DFT-r2SCAN run on CrP (Pnma, no. 62) finished: highest vibration at Γ, without the longitudinal shift = 388 cm⁻¹, lowest optical vibration = 151 cm⁻¹, root-mean-square frequency of the vibrations = 277 cm⁻¹
phonons alone in r2SCAN, at 300 K run on YbPd2Ge2 (I4/mmm) finished: mean free path of electrons at 300 K in r2SCAN = 4.6 nm
DD-RSH-CAM with spin-orbit coupling run on SnCdSiO5 (C2/c, no. 15) finished: calculated excess of the least direct gap over the band gap by DD-RSH-CAM = 0.08 eV
r2SCAN+rVV10 run on ScBr3 (R-3) finished: formation energy = -1.95 eV per atom; vs lab value: formation enthalpy = -179.4 kcal/mol (298 K)
r2SCAN+rVV10 run on Y3SbTeSe2 (P4/mmm, no. 123) finished: magnetic moment = 0.00 μB per atom
DFT-r2SCAN run on Pd3SrAs (P4mm, no. 99) finished: volume = 20.1 Å³ per atom
an independent-particle absorption spectrum (r2SCAN+D4, shifted to HSE06's gap) run on SbSCl (C2/m, no. 12) finished: electronic permittivity by independent particles = 6.97, long-wave birefringence by independent particles = 0.420, long-wave refractive index by independent particles = 2.64, calculated height of the onset of absorption above the band gap = 0.50 eV
DFT-r2SCAN run on AuK5O2I2 (Pbam, no. 55) finished: electronic permittivity by r2SCAN = 3.20